Calculated properties

Compound & Space group & Functional & Formation energy from the elements [eV/atom] \\
\hline
SrIr$_{2}$Si$_{2}$ & P4/nmm & MACE-MPA-0 (machine-learned potential) & -0.8 \\
Y2Co2Ga & C2/c & MACE-MPA-0 (machine-learned potential) & -0.4 \\